DFT-PBEsol run on Lu2ScNbO7 (Cmcm) finished: volume per atom = 12.0 Å3/atom